Within rev-vdW-DF2, the band of the Si-H stretch of SiH bonded to three Si (one mode per cell) at the reacting site before the step Si-H* + SiMe3(NMe2) → Si-SiMe3* + HNMe2 on H/Si(100)-(2×1) at 1 ML coverage (one H on each dimerized Si) (supercell cross-section 1.2 nm²) (remark: not checked against measurements) is found to have an I_IR per cell (E ⊥ surface) of 17 km/mol.
Within rev-vdW-DF2, the band of the rock of CH3 bonded to Si (the highest in wavenumber of 3 such; 2 modes per cell) at the reacting site before the step O-H* + O-SiMe2(NMe2)* → (O)2SiMe2* + HNMe2 (earlier: SiMe2(NMe2)2 binds at O-H and loses NMe2 as HNMe2) on a-SiO2 (4.1 OH/nm²) (supercell cross-section 1.5 nm²) (remark: not checked against measurements; one small patch, and a learned potential made the glass) is found to have an I_IR per cell (E ⊥ surface) of 39 km/mol.